Computed values

* HgTl2PbBr4 (C2/m), -2.25% biaxial strain in the (010) plane: DFT (PBEsol) energy relative to the unstrained cell 2.568 meV/atom, mean in-plane stress, positive in tension -0.568 GPa